When orthorhombic CoTa₂B₂ (Immm) is calculated with r2SCAN, the mean atomic volume is 10.9 A^3/atom. When orthorhombic ZrGe₃ (Pmma) is calculated with r2SCAN, the E_f is -0.44 eV atom⁻¹. When tetragonal ZnFe₂Mn (P4/mmm) is calculated with r2SCAN, the bulk modulus is 138 GPa. When monoclinic ScFeO₃ (Cm) is calculated with r2SCAN, the net spin moment is 0.00 μ_B/atom. When rhombohedral Os₃Ti (R3̄m) is calculated with r2SCAN, the net spin moment is 0.00 μ_B/atom. When orthorhombic Pd₆LaSi₃ (Pnma) is calculated with r2SCAN, the theoretical band-gap energy is 0.00 eV. When orthorhombic Zn₂RuLa (Cmcm) is calculated with r2SCAN+rVV10, the mass per unit volume is 7.97 g/cc, the decomposition energy (negative if stable) is 58 meV per atom, the E_coh per atom is 3.86 eV atom⁻¹ and the total density of states (TDOS) at EF is 0.59 per eV per atom. When orthorhombic CuLuO₃ (P2₁2₁2₁) is calculated with r2SCAN+U, the E_f is -2.26 eV atom⁻¹. When monoclinic GaFe₃O₆ (Cm) is calculated with r2SCAN+U, the bulk modulus is 167 GPa. When Mg2MoSe3 (P-1) is calculated with r2SCAN+rVV10, the mass per unit volume is 5.07 g/cc, the decomposition energy (negative if stable) is 60 meV per atom and the E_coh per atom is 4.07 eV atom⁻¹. When monoclinic Be₂ZnSi₃N₆ (C2) is calculated with r2SCAN, the ion-clamped dielectric constant (r²SCAN) is 4.51. When monoclinic VGa₄O₈ (C2/m) is calculated with HSE06 (remark: the magnetic order is undecided), the net spin moment is 0.08 μ_B/atom. When the (031) surface of Cr2FeP3 (Pnma) is calculated with r2SCAN, the surface energy per unit area is 1.53 J/m2. When cubic Cu₃O₄ (Fm3̄m) is calculated with SCAN, the E_f is -0.52 eV atom⁻¹. We ran r2SCAN+rVV10 on TcClF3 (P21/c) and found that its mean atomic volume is 16.2 A^3/atom. When monoclinic Mo₃GaN₅ (Cm) is calculated with r2SCAN+rVV10, the mass per unit volume is 7.66 g/cc, the decomposition energy (negative if stable) is 77 meV per atom, the E_coh per atom is 5.57 eV atom⁻¹ and the total density of states (TDOS) at EF is 0.08 per eV per atom.